Computed values

formula, case, method, remark, infrared band strength per cell for out-of-plane polarisation [km/mol]
"hydroxylated monoclinic HfO2(-111), with 2.3 terminal OH and 2.3 bridging OH per nm²", "band of the C-C stretch of CH bonded to two C and Hf (the lower in wavenumber of 2 such; 2 modes per cell) at the reacting site after the step O-H* + HfCp2Cl2 → O-Hf(C5H5)2Cl* + HCl, 1.3 nm² cell", r2SCAN+rVV10, not checked against measurements; the product may have lower forms, 0.3